Within HSE06, a free-standing 2D crystal of WMoO$_6$ (tungsten molybdenum oxide) is found to have a computed bandgap of 2.33 eV.
Within PET-OMat-S (machine-learned potential), Cu$_6$InSn intermetallic in Pmm2, orthorhombic is found to have an E$_{form}$ of 0.25 eV per atom.